Simulation summary

compound  symmetry  method  remark  enthalpy of mixing ΔH_mix from the R3̄m end members CaGeTe₂ and CaGeSe₂ [meV per atom]
CaGeTeSe  P2/m, #10  PET-MAD-S 1.6 (machine-learned potential)  doubtful: the cell and its end members may not have kept one structure  39.68